PbSb₂O₆ (C2/m, no. 12) by vdW-DF2 -> theoretical smallest direct gap 1.860 eV
MgV2O6 (C2/m) by SCAN0 -> theoretical smallest direct gap 5.273 eV
ordered Mg₀.₄Cd₀.₆S₀.₈Se₀.₂ (R3m, no. 160) by HSE06 -> theoretical smallest direct gap 2.124 eV
B1 AgBr by HSE06 -> theoretical smallest direct gap 3.701 eV; vs experimental value: AgBr (phase not stated): smallest direct gap = 4.44 eV (4.2 K, exciton peak plus binding energy, optical absorption)
MgZnCd₅Te₇ (Cm, no. 8), under an applied pressure of 1 GPa by HSE12 -> theoretical smallest direct gap 2.155 eV
TaRuAs (F4̄3m, no. 216), biaxially strained by +3% in the (111) plane by GW (G0W0 from r2SCAN) -> theoretical smallest direct gap 0.985 eV
ordered Cd₀.₇₅Zn₀.₂₅Se₀.₅Te₀.₅ (R3m, no. 160) by optPBE-vdW (remark: doubtful: the gap is so narrow that the bands may be crossed or inverted) -> theoretical smallest direct gap 0.125 eV
LaVO₄ (I4₁/a, no. 88), under an applied pressure of 1.5 GPa by PBEsol -> theoretical smallest direct gap 3.198 eV
CsNa₂BiBr₆ (R3, no. 146), biaxially strained by +2.4% in the (0001) plane by WC -> theoretical smallest direct gap 3.537 eV
NaGaO₂ (R3̄m, no. 166), biaxially strained by +1% in the (0001) plane by HSE06 -> theoretical smallest direct gap 5.107 eV, energy relative to the unstrained cell 2.400 meV/atom, mean in-plane stress, positive in tension 3.692 GPa
Ga5PAsSb3 (Imm2) by HSE06 -> theoretical smallest direct gap 0.905 eV
PdSnSe4 (C2/m) by PBEsol0 -> theoretical smallest direct gap 1.404 eV